First-principles data

[CCSD(T)//PBE0-D3(BJ)] gas-phase reaction AlMe2(acac) → AlMe(acac) + Me, acac: acetylacetonato (remark: not checked against measurements): reaction enthalpy for bond cleavage at 298 K = 365.0 kJ mol⁻¹
[ωB97M(2)//PBE0-D3(BJ)] gas-phase reaction Ti(C5Me5)(NEt2)3 → Ti(C5Me5)(NEt2)2 + NEt2 (remark: not checked against measurements): reaction enthalpy for bond cleavage at 298 K = 264.5 kJ mol⁻¹
[CCSD(T)//PBE0-D3(BJ)] gas-phase reaction SnCl3(OPh) → SnCl3 + OPh (remark: not checked against measurements): reaction enthalpy for bond cleavage at 298 K = 239.5 kJ mol⁻¹
[ωB97M(2)//PBE0-D3(BJ)] the gas-phase reaction As(iPr)Cl2 → AsCl2 + iPr: reaction enthalpy for bond cleavage at 298 K = 257.2 kJ mol⁻¹
[ωB97M(2)//PBE0-D3(BJ)] gas-phase reaction Hf(nPr)Cl3 → HfCl3 + nPr (remark: not checked against measurements): reaction enthalpy for bond cleavage at 298 K = 310.9 kJ mol⁻¹
[ωB97M(2)//PBE0-D3(BJ)] gas-phase reaction Cu(thd)2 → Cu(thd) + thd, thd: 2,2,6,6-tetramethyl-3,5-heptanedionato (remark: not checked against measurements): reaction enthalpy for bond cleavage at 298 K = 294.8 kJ mol⁻¹
[ωB97M-V//PBE0-D3(BJ)] gas-phase reaction SbMe2(NCO) → SbMe2 + NCO (remark: not checked against measurements): reaction enthalpy for bond cleavage at 298 K = 339.6 kJ mol⁻¹, ΔGr at 298 K and 1 bar = 293 kJ mol⁻¹, ΔGr at 500 K and 1 bar = 259 kJ mol⁻¹, ΔGr at 700 K and 1 bar = 226 kJ mol⁻¹
[ωB97M-V//PBE0-D3(BJ)] gas-phase reaction RuCpH(CO)2 → RuH(CO)2 + Cp (remark: not checked against measurements; unsure, as CCSD(T) disagrees): reaction enthalpy for bond cleavage at 298 K = 446.9 kJ mol⁻¹, ΔGr at 298 K and 1 bar = 383 kJ mol⁻¹, ΔGr at 500 K and 1 bar = 339 kJ mol⁻¹, ΔGr at 700 K and 1 bar = 296 kJ mol⁻¹
[r2SCAN-D4//PBE0-D3(BJ)] gas-phase reaction AsMe2(hmds) → AsMe2 + hmds, hmds: bis(trimethylsilyl)amido (remark: not checked against measurements): reaction enthalpy for bond cleavage at 298 K = 264.0 kJ mol⁻¹
[ωB97M-V//PBE0-D3(BJ)] gas-phase reaction Hf(OMe)4 → Hf(OMe)3 + OMe (remark: not checked against measurements): reaction enthalpy for bond cleavage at 298 K = 482.4 kJ mol⁻¹, ΔGr at 298 K and 1 bar = 421 kJ mol⁻¹, ΔGr at 500 K and 1 bar = 375 kJ mol⁻¹, ΔGr at 700 K and 1 bar = 329 kJ mol⁻¹
[ωB97M(2)//PBE0-D3(BJ)] the gas-phase reaction SiMe3Cl → SiMe2Cl + Me: reaction enthalpy for bond cleavage at 298 K = 396.3 kJ mol⁻¹
[ωB97M-V//PBE0-D3(BJ)] gas-phase reaction Ti(SiMe3)4 → Ti(SiMe3)3 + SiMe3 (remark: not checked against measurements): reaction enthalpy for bond cleavage at 298 K = 197.3 kJ mol⁻¹, ΔGr at 298 K and 1 bar = 135 kJ mol⁻¹, ΔGr at 500 K and 1 bar = 93 kJ mol⁻¹, ΔGr at 700 K and 1 bar = 52 kJ mol⁻¹
[r2SCAN-D4//PBE0-D3(BJ)] the gas-phase reaction Hf(tBu)4 → Hf(tBu)3 + tBu (remark: not checked against measurements; the functionals disagree widely): reaction enthalpy for bond cleavage at 298 K = 257.8 kJ mol⁻¹
[PBE0-D3(BJ)] gas-phase reaction P(OH) → P + OH (remark: not checked against measurements): reaction enthalpy for bond cleavage at 298 K = 368.3 kJ mol⁻¹, reaction entropy ΔSr (298 K, 1 bar) = 104 J/(mol K)
[ωB97M(2)//PBE0-D3(BJ)] gas-phase reaction MoO2Cl2(CO) → MoO2Cl2 + CO (remark: this method missed its lab check; a ligand is only loosely held): reaction enthalpy for bond cleavage at 298 K = 6.7 kJ mol⁻¹
[CCSD(T)//PBE0-D3(BJ)] gas-phase reaction YFCl2 → YCl2 + F (remark: not checked against measurements): reaction enthalpy for bond cleavage at 298 K = 657.2 kJ mol⁻¹
[PBE0-D3(BJ)] gas-phase reaction SeMe(OSiMe3) → SeMe + OSiMe3 (remark: not checked against measurements): reaction enthalpy for bond cleavage at 298 K = 263.5 kJ mol⁻¹, reaction entropy ΔSr (298 K, 1 bar) = 168 J/(mol K)
[ωB97M-V//PBE0-D3(BJ)] gas-phase reaction W(NEtMe)5 → W(NEtMe)4 + NEtMe (remark: not checked against measurements): reaction enthalpy for bond cleavage at 298 K = 185.3 kJ mol⁻¹, ΔGr at 298 K and 1 bar = 117 kJ mol⁻¹, ΔGr at 500 K and 1 bar = 73 kJ mol⁻¹, ΔGr at 700 K and 1 bar = 31 kJ mol⁻¹
[ωB97M(2)//PBE0-D3(BJ)] gas-phase reaction SnI4 → SnI3 + I: reaction enthalpy for bond cleavage at 298 K = 227.6 kJ mol⁻¹
[ωB97M(2)//PBE0-D3(BJ)] gas-phase reaction Mg(NHtBu)2 → Mg(NHtBu) + NHtBu (remark: not checked against measurements): reaction enthalpy for bond cleavage at 298 K = 320.0 kJ mol⁻¹
[CCSD(T)//PBE0-D3(BJ)] gas-phase reaction TiPh(NMe2)3 → Ti(NMe2)3 + Ph (remark: not checked against measurements): reaction enthalpy for bond cleavage at 298 K = 338.5 kJ mol⁻¹
[ωB97M-V//PBE0-D3(BJ)] gas-phase reaction V(OMe)4 → V(OMe)3 + OMe (remark: not checked against measurements; unsure, as CCSD(T) disagrees): reaction enthalpy for bond cleavage at 298 K = 327.5 kJ mol⁻¹, ΔGr at 298 K and 1 bar = 271 kJ mol⁻¹, ΔGr at 500 K and 1 bar = 232 kJ mol⁻¹, ΔGr at 700 K and 1 bar = 193 kJ mol⁻¹
[PBE0-D3(BJ)] gas-phase reaction In(OMe)3 → In(OMe)2 + OMe (remark: not checked against measurements): reaction enthalpy for bond cleavage at 298 K = 250.6 kJ mol⁻¹, reaction entropy ΔSr (298 K, 1 bar) = 163 J/(mol K)
[ωB97M-V//PBE0-D3(BJ)] gas-phase reaction Ba(NEt2)2 → Ba(NEt2) + NEt2 (remark: not checked against measurements): reaction enthalpy for bond cleavage at 298 K = 272.6 kJ mol⁻¹, ΔGr at 298 K and 1 bar = 218 kJ mol⁻¹, ΔGr at 500 K and 1 bar = 178 kJ mol⁻¹, ΔGr at 700 K and 1 bar = 139 kJ mol⁻¹